Compound & System & Method & Remark & Result \\
\hline
the reaction CHCHCCHCCH* → CHCHCCHCC* + H* on Ir(100) & - & optB88-vdW//rev-vdW-DF2 & not checked against measurements & ΔE_rxn (species adsorbed separately) 0.25 eV \\
amorphous-phase LaAlO3 & reaction Al-O + NH3 → Al-NH2 + H-O of one molecule with one Al-O bond, at one 1.76 Å bond picked as typical, with the attacked Al bonded to 4 O, and the leaving O to 2 Al and 1 La at angles of 120° and 134° to the bond & r²SCAN+rVV10 & this method missed its lab check on reaction energies; a learned potential made the glass; other bonds change too; the search is unsure in glasses with a metal; the attacked bond doesn't fully break & E(product) − E(empty glass) − E(free molecule) 1.23 eV \\
Al(C2H5)I2* → AlI2* + C2H5* on D0₂₃ ZrAl3(110) (Al-terminated) & - & optB88-vdW//rev-vdW-DF2 & this method puts whole depositions too far uphill & ΔE_rxn (species adsorbed separately) 0.12 eV \\
β-Si3N4(0001) with 6.0 NH2 and 6.0 NH per nm² & etch step (*N)2(*NH)Si(NH2) + HF(g) + NH3(g) → (*N)(*NH)SiF(NH2) + *NH + NH3(g) (HF breaking the Si-N back bond (to *N), with NH3 as the proton's relay), 1.50 nm² cell & r²SCAN+rVV10 & not checked against measurements & net reaction energy including product desorption, relative to the separated reactants 0.55 eV; reaction energy ΔE = E(separated products) − E(separated reactants), best site found -0.41 eV; ΔE_rxn (separated reactants → adsorbed products, before desorption) 0.24 eV \\